Calculated properties

At the HSE level, substitutional S on the O site (SO) in bixbyite In$_{2}$O$_{3}$ (charge state q = 0) shows an on-site force constant of S along the softest direction of 9.2 eV/Å², an on-site IFC of S (intermediate axis) of 11.4 eV/Å² and a S self-force constant along the stiffest principal axis of 23.4 eV/Å².
According to GGA-PBEsol, substitutional S (SSi) in diamond cubic Si (net charge: +1, unpaired electrons: 1) (remark: from a small supercell, whose images affect the defect strongly) has an on-site force constant of S along the softest direction of 5.1 eV/Å², an on-site IFC of S (intermediate axis) of 5.1 eV/Å² and a S self-force constant along the stiffest principal axis of 6.4 eV/Å².